Task: estimate the PBEsol on HSE06 geometries result for Cl on O's site next to Mg on Zr's site in monoclinic ZrO2 (P21/c) (charge 0, spin 1/2, on the O site with 3 Zr at a mean 2.09 Å, about C1 symmetry, nucleus: Zr with 7 O at 2.09 to 2.21 Å and 1 Cl at 3.26 Å, 2.14 Å from the atom with the most spin) (remark: this charge is never the stable one; the isotropic part is numerically unsure by about 3 MHz; the isotropic part lacks core polarization).
Answer: isotropic hyperfine parameter a for zirconium-91 8.73 MHz